interstitial O at the asymmetric 52.2° grain boundary (3 -4 0)/(2 -11 10) (Σ75) in CsCl-type NiAl, site ranked 2 of 141 from the most stable by a learned potential, 0.81 solute atoms per nm² / LAK + Landauer transport (remark: the same calculation in r2SCAN missed its lab check on pure metals' clean boundaries; may depend on the cell's size; may not be converged) / increase in resistance-area product over the clean boundary 0.101 fΩ m² / AR 0.879 fΩ m² / mean electron reflection probability for incidence from the (3 $\bar{4}$ 0) grain 47.2 % / mean electron reflection probability for incidence from the (2 $\bar{1}$1 10) grain 47.8 % / Landauer conductance per unit area 0.5405 ×10¹⁵ S/m²
interstitial-site O at the 77° asymmetric boundary joining (9 $\bar{5}$ $\bar{4}$ $\bar{3}$) and ($\bar{3}$ 8 $\bar{5}$ $\bar{7}$) grain surfaces in Ru (hcp), ML-potential energy ranking 22 of 116 (1 = lowest energy), solute loading 1.09 atoms per nm² / r2SCAN + Landauer transport (remark: this method missed its lab check on pure metals' clean boundaries) / increase in resistance-area product over the clean boundary 0.062 fΩ m² / AR 0.766 fΩ m² / mean electron reflection probability for incidence from the (9 $\bar{5}$ $\bar{4}$ $\bar{3}$) grain 53.2 % / mean electron reflection probability for incidence from the ($\bar{3}$ 8 $\bar{5}$ $\bar{7}$) grain 56.7 % / Landauer conductance per unit area 0.7174 ×10¹⁵ S/m²